Q: What does DFT (r2SCAN) give for InGa4P2N2Sb (Cm)?
A: The calculated band gap is 0.00 eV.

Task: estimate the DFT (LDA) result for silicon(IV) oxide (SiO2) (P2_1/c).
Answer: calculated band gap 5.50 eV
Experimentally, SiO2 (amorphous, fused silica) has a band gap of 9.0 eV (298 K).

Q: What does HSEsol give for Ca2Ga2O5 (Ima2) (-2% biaxial strain in the (001) plane)?
A: The calculated band gap is 4.19 eV.

Task: estimate the DFT-PBEsol result for NaInGeS4 (I-4).
Answer: calculated band gap 2.53 eV